Calculated properties

LDA (VWN) gives Cd2SeS in P-4m2, #115 (remark: doubtful: it includes the strain energy of another functional's geometry) an energy of mixing from CdS and CdSe in the F-43m structure of 5.591 meV/atom.